DFT (PBEsol) run on α-In₂Se₃-prototype monolayer AlGaS₂Se (top to bottom S-Ga-Se-Al-S), AbCaB phase, octahedral–octahedral, middle anion central, in-plane lattice held at the polar value, zero at the polar form with the fourfold cation beneath (remark: not checked against measurements) finished: energy relative to the polar form = -106.39 meV per 5-atom cell
r2SCAN meta-GGA run on α-In₂Se₃-type Ga₂SeTe₂ QL, atomic order Te-Ga-Se-Ga-Te (bottom first), in a form with both metals fourfold, on its own relaxed lattice (remark: not checked against measurements; the gap closes away from the polar form, so it's sensitive to the k-mesh; the polar form is unstable) finished: energy relative to the polar form = -159.92 meV per 5-atom cell